Relaxed structures from a DFT study of AlMe2(OiPr) adsorbed on bare In0.5Ga0.5As(110)

They can include metastable forms and reference structures, such as a clean host or a free molecule. Learned potentials proposed many of the starting structures, and made any amorphous part.

A slab (AlAs40C5Ga20H13In20O), relaxed in r2SCAN+rVV10 with the first 32 atoms held:
100
Lattice="14.3476 0 0 -4.7253 13.5471 0 0 0 33" pbc="T T F"
As 2.444 0.86 5
As 12.024 4.247 5
As 7.255 7.634 5
As 2.487 11.021 5
As 9.668 0.518 5.185
As 4.9 3.905 5.185
As 0.132 7.292 5.185
As 9.711 10.679 5.185
In 9.822 3.061 5.726
In 5.054 6.448 5.726
In 0.286 9.835 5.726
In -4.482 13.222 5.726
Ga 2.691 3.124 5.833
Ga -2.077 6.511 5.833
Ga 7.503 9.898 5.833
Ga 2.734 13.285 5.833
As 5.932 0.875 7.337
In 13.05 3.345 7.277
As 1.163 4.262 7.337
In 8.282 6.731 7.277
As 10.743 7.649 7.337
In 3.514 10.118 7.277
As 5.975 11.035 7.337
In -1.255 13.505 7.277
Ga 5.899 3.35 7.38
Ga 1.131 6.737 7.38
Ga 10.71 10.124 7.38
Ga 5.942 13.51 7.38
As 13.013 0.725 7.492
As 8.245 4.112 7.492
As 3.476 7.498 7.492
As -1.292 10.885 7.492
As 9.565 0.833 9.435
As 4.789 4.222 9.437
As 0.02 7.6 9.432
As 9.588 10.982 9.437
As 2.24 0.691 9.495
In 2.332 3.314 9.477
Ga 9.483 3.314 9.492
As 11.858 4.062 9.54
Ga 4.711 6.708 9.49
In 11.907 6.689 9.484
As 7.08 7.461 9.531
Ga -0.037 10.081 9.476
In 7.119 10.086 9.497
As 2.327 10.842 9.537
In 2.384 13.464 9.49
Ga 9.505 13.461 9.489
Ga -1.21 13.433 11.433
As 13.073 0.821 11.496
As 8.318 4.224 11.488
As 3.547 7.633 11.476
As -1.187 10.972 11.467
As 5.816 0.686 11.614
Ga 13.029 3.29 11.604
As 1.028 4.107 11.612
Ga 8.264 6.689 11.579
As 10.613 7.466 11.63
Ga 3.478 10.108 11.629
As 5.84 10.878 11.645
In 5.86 3.305 11.683
In 1.085 6.736 11.701
In 10.697 10.091 11.674
In 5.842 13.507 11.733
Ga 2.654 3.158 13.111
Ga -2.164 6.393 13.139
Ga 7.425 9.809 13.133
In 5.075 6.51 13.231
In 9.811 3.066 13.272
In 0.269 9.866 13.334
In -4.504 13.194 13.252
As 2.586 0.762 13.548
Ga 2.336 13.257 13.497
As 12.17 4.051 13.787
As 7.429 7.466 13.779
As 2.63 10.826 13.801
As 9.349 0.622 13.969
As 4.706 4.039 13.981
As -0.118 7.369 13.974
As 9.513 10.736 13.982
H -1.515 11.215 14.564
O 5.922 0.142 15.114
C -1.034 11.549 15.494
Al -0.61 13.49 15.455
H -0.135 10.951 15.692
H 3.071 13.527 15.948
H 7.105 2.344 15.955
C 6.795 0.247 16.298
H -1.749 11.288 16.282
H 3.541 2.167 16.631
C 6.832 1.681 16.778
H 2.334 0.933 16.942
C 3.414 1.107 16.873
H 1.745 11.767 16.963
H 5.867 2 17.17
C 1.692 12.781 17.361
H 7.58 1.785 17.567
H 0.694 12.953 17.771
H 3.821 0.954 17.876
H 2.401 12.856 18.188

A slab (AlAs40C5Ga20H13In20O), relaxed in r2SCAN+rVV10 with the first 32 atoms held:
100
Lattice="14.3476 0 0 -4.7253 13.5471 0 0 0 33" pbc="T T F"
As 2.444 0.86 5
As 12.024 4.247 5
As 7.255 7.634 5
As 2.487 11.021 5
As 9.668 0.518 5.185
As 4.9 3.905 5.185
As 0.132 7.292 5.185
As 9.711 10.679 5.185
In 9.822 3.061 5.726
In 5.054 6.448 5.726
In 0.286 9.835 5.726
In -4.482 13.222 5.726
Ga 2.691 3.124 5.833
Ga -2.077 6.511 5.833
Ga 7.503 9.898 5.833
Ga 2.734 13.285 5.833
As 5.932 0.875 7.337
In 13.05 3.345 7.277
As 1.163 4.262 7.337
In 8.282 6.731 7.277
As 10.743 7.649 7.337
In 3.514 10.118 7.277
As 5.975 11.035 7.337
In -1.255 13.505 7.277
Ga 5.899 3.35 7.38
Ga 1.131 6.737 7.38
Ga 10.71 10.124 7.38
Ga 5.942 13.51 7.38
As 13.013 0.725 7.492
As 8.245 4.112 7.492
As 3.476 7.498 7.492
As -1.292 10.885 7.492
As 9.557 0.827 9.432
As 4.789 4.223 9.437
As 0.016 7.59 9.435
As 9.591 10.986 9.436
As 2.26 0.706 9.501
In 2.324 3.331 9.493
Ga 9.49 3.311 9.486
As 11.862 4.068 9.54
Ga 4.712 6.708 9.491
In 11.898 6.695 9.492
As 7.081 7.459 9.531
Ga -0.051 10.07 9.497
In 7.124 10.084 9.491
As 2.312 10.829 9.531
In 2.378 13.45 9.47
Ga 9.527 13.466 9.477
As 13.074 0.844 11.458
As 8.326 4.223 11.479
As 3.537 7.614 11.479
As -1.192 10.968 11.495
Ga -1.225 13.405 11.452
As 5.827 0.679 11.608
Ga 13.047 3.313 11.604
Ga 8.262 6.689 11.582
As 10.608 7.475 11.641
Ga 3.454 10.083 11.616
As 5.816 10.86 11.626
In 5.871 3.301 11.675
As 1.049 4.108 11.654
In 1.062 6.767 11.73
In 10.687 10.101 11.683
In 5.885 13.489 11.7
Ga 2.647 3.07 13.146
Ga 7.378 9.777 13.121
In 9.852 3.098 13.247
Ga -2.14 6.44 13.154
In 5.05 6.465 13.231
In -4.587 13.17 13.229
Ga 2.645 13.192 13.212
As 2.511 0.653 13.57
In 0.12 10.116 13.595
As 12.198 4.088 13.788
As 7.398 7.439 13.778
As 2.64 10.839 13.788
As 9.455 0.639 13.978
As 4.706 3.985 13.982
As -0.125 7.485 13.962
As 9.447 10.725 13.969
H 5.821 0.881 14.614
O -0.819 11.302 15.279
Al -0.941 13.116 15.539
C 5.602 0.351 15.551
H -1.959 8.883 15.745
H 1.641 13.131 15.725
H 0.632 9.101 16.229
H 5.732 1.107 16.332
H -3.018 10.176 16.323
C -2.091 9.637 16.524
C -0.918 10.591 16.557
H 2.213 1.043 16.906
C 0.4 9.928 16.907
H 1.222 10.645 16.875
H -3.108 12.938 16.949
C -2.197 13.545 16.99
H -1.122 11.349 17.32
H -2.184 9.121 17.482
H 0.344 9.511 17.914
H -1.779 13.427 17.995

A slab (AlAs40C5Ga20H13In20O), relaxed in r2SCAN+rVV10 with the first 32 atoms held:
100
Lattice="14.3476 0 0 -4.7253 13.5471 0 0 0 33" pbc="T T F"
As 2.444 0.86 5
As 12.024 4.247 5
As 7.255 7.634 5
As 2.487 11.021 5
As 9.668 0.518 5.185
As 4.9 3.905 5.185
As 0.132 7.292 5.185
As 9.711 10.679 5.185
In 9.822 3.061 5.726
In 5.054 6.448 5.726
In 0.286 9.835 5.726
In -4.482 13.222 5.726
Ga 2.691 3.124 5.833
Ga -2.077 6.511 5.833
Ga 7.503 9.898 5.833
Ga 2.734 13.285 5.833
As 5.932 0.875 7.337
In 13.05 3.345 7.277
As 1.163 4.262 7.337
In 8.282 6.731 7.277
As 10.743 7.649 7.337
In 3.514 10.118 7.277
As 5.975 11.035 7.337
In -1.255 13.505 7.277
Ga 5.899 3.35 7.38
Ga 1.131 6.737 7.38
Ga 10.71 10.124 7.38
Ga 5.942 13.51 7.38
As 13.013 0.725 7.492
As 8.245 4.112 7.492
As 3.476 7.498 7.492
As -1.292 10.885 7.492
As 9.554 0.828 9.43
As 4.778 4.208 9.437
As 0.021 7.607 9.43
As 9.604 10.994 9.441
As 2.269 0.686 9.532
In 2.309 3.311 9.495
Ga 9.497 3.308 9.476
As 11.858 4.075 9.531
Ga 4.701 6.688 9.487
In 11.909 6.698 9.507
As 7.061 7.463 9.497
Ga -0.056 10.088 9.492
In 7.147 10.085 9.474
As 2.318 10.837 9.538
In 2.368 13.463 9.485
Ga 9.522 13.481 9.491
Ga 8.342 6.659 11.437
As 13.079 0.867 11.471
As 8.351 4.197 11.471
As 3.531 7.596 11.484
As -1.223 10.996 11.49
As 5.801 0.692 11.632
Ga 13.005 3.344 11.62
As 1.025 4.1 11.639
Ga 3.491 10.064 11.598
As 5.834 10.882 11.602
Ga -1.274 13.461 11.58
In 5.886 3.319 11.674
In 1.028 6.728 11.718
As 10.645 7.45 11.661
In 10.668 10.07 11.69
In 5.895 13.51 11.697
Ga 2.607 3.033 13.13
Ga 7.452 9.936 13.106
Ga 2.65 13.167 13.137
In 5.011 6.416 13.244
In -4.471 13.29 13.228
In 9.812 3.087 13.332
In 0.284 9.842 13.263
As 7.371 7.537 13.53
Ga 11.889 6.497 13.585
As 2.612 0.69 13.778
As 12.169 4.048 13.799
As 2.639 10.825 13.784
As 9.422 0.592 13.973
As 4.695 3.961 13.98
As -0.155 7.395 13.968
As 9.501 10.82 13.977
H 8.083 4.404 14.573
O 10.689 6.958 15.154
Al 8.868 6.722 15.433
C 8.513 4.771 15.517
H 9.425 4.21 15.76
H -1.655 8.72 15.904
H -1.156 6.132 16.191
H 7.772 4.504 16.277
H 11.071 9.306 16.314
C 11.301 7.173 16.481
C -2.504 8.582 16.575
H 11.86 5.1 16.74
C -2.043 6.093 16.825
H 7.098 7.918 16.812
H 8.562 8.886 16.83
C 8.189 7.858 16.889
H 10.478 7.088 17.198
H -2.167 8.781 17.595
H -1.717 6.235 17.858
H 8.409 7.489 17.895

A slab (AlAs40C5Ga20H13In20O), relaxed in r2SCAN+rVV10 with the first 32 atoms held:
100
Lattice="14.3476 0 0 -4.7253 13.5471 0 0 0 33" pbc="T T F"
As 2.444 0.86 5
As 12.024 4.247 5
As 7.255 7.634 5
As 2.487 11.021 5
As 9.668 0.518 5.185
As 4.9 3.905 5.185
As 0.132 7.292 5.185
As 9.711 10.679 5.185
In 9.822 3.061 5.726
In 5.054 6.448 5.726
In 0.286 9.835 5.726
In -4.482 13.222 5.726
Ga 2.691 3.124 5.833
Ga -2.077 6.511 5.833
Ga 7.503 9.898 5.833
Ga 2.734 13.285 5.833
As 5.932 0.875 7.337
In 13.05 3.345 7.277
As 1.163 4.262 7.337
In 8.282 6.731 7.277
As 10.743 7.649 7.337
In 3.514 10.118 7.277
As 5.975 11.035 7.337
In -1.255 13.505 7.277
Ga 5.899 3.35 7.38
Ga 1.131 6.737 7.38
Ga 10.71 10.124 7.38
Ga 5.942 13.51 7.38
As 13.013 0.725 7.492
As 8.245 4.112 7.492
As 3.476 7.498 7.492
As -1.292 10.885 7.492
As 9.557 0.81 9.442
As 4.778 4.215 9.434
As 0.021 7.599 9.433
As 9.601 10.996 9.439
As 2.269 0.686 9.532
In 2.313 3.312 9.491
Ga 9.493 3.291 9.484
As 11.854 4.055 9.534
Ga 4.715 6.695 9.478
In 11.915 6.676 9.47
As 7.068 7.489 9.499
Ga -0.045 10.084 9.486
In 7.133 10.113 9.498
As 2.327 10.84 9.542
In 2.364 13.467 9.49
Ga 9.521 13.481 9.491
Ga 8.31 6.64 11.446
As 13.073 0.837 11.483
As 8.332 4.204 11.455
As 3.539 7.619 11.462
As -1.209 10.996 11.479
As 5.797 0.7 11.636
Ga 13.002 3.305 11.617
As 1.014 4.086 11.631
As 10.638 7.452 11.609
Ga 3.512 10.089 11.61
Ga -1.274 13.461 11.58
In 5.871 3.324 11.678
In 1.075 6.717 11.703
In 10.685 10.073 11.676
As 5.863 10.88 11.668
In 5.871 13.542 11.751
Ga 2.577 2.999 13.125
Ga -2.169 6.424 13.218
In 4.955 6.387 13.224
Ga 7.462 9.826 13.158
In -4.484 13.232 13.233
Ga 2.67 13.229 13.164
In 0.318 9.878 13.251
In 9.67 3.353 13.518
As 7.331 7.405 13.579
As 2.59 0.659 13.779
As 12.18 4.066 13.786
As 2.662 10.872 13.792
As 9.403 0.738 13.979
As 4.649 3.943 13.974
As -0.082 7.416 13.979
As 9.522 10.752 13.985
H 10.588 7.675 14.637
O 8.728 4.475 15.24
C 10.404 7.087 15.546
Al 8.599 6.276 15.556
H 11.183 6.324 15.658
H 9.17 2.624 16.028
H 6.735 2.958 16.124
C 8.776 3.578 16.399
H 10.544 7.796 16.369
H 6.319 6.434 16.789
C 7.381 3.318 16.926
H 10.742 4.228 17.016
C 7.336 6.793 16.97
H 7.283 7.888 16.986
H 6.938 4.22 17.348
C 9.748 4.092 17.445
H 7.42 2.556 17.707
H 9.417 5.041 17.876
H 7.612 6.479 17.981
H 9.824 3.371 18.261
